Computed values

With r2SCAN+rVV10, we obtain for the reaction AlCl3(g) → AlCl2* + Cl* (dissociative adsorption; AlCl2 goes to the N atom and Cl to the Ga atom) at two top atoms that face each other across a trough (bare Ga and bare N) on adsorbate-free GaN(10-10) (in-plane supercell area 1.32 nm²) a zero-point vibrational energy (ZPVE) correction to the barrier height, measured from the adsorbed state of -0.01 eV, a ZPE correction to the apparent activation barrier, measured from the separated reactants of 0.03 eV, a change in the pre-reaction adsorption energy on including ZPE of 0.04 eV and a ZPE(product) − ZPE(separated reactants) of 0.02 eV.
Calculations on the reaction CH2* → CH* + H* (decomposition of an adsorbed fragment; the group's H moves to a surface Ge atom that is two bonds from its site) bridging the two atoms of one dimer (Ge and Ge) on 2×1-reconstructed Si(001) surface with its top layer of Ge, otherwise clean (A_cell = 2.36 nm²) with r2SCAN+rVV10 yield a ZPE correction to Ea of -0.19 eV and a zero-point correction to the reaction energy of -0.10 eV.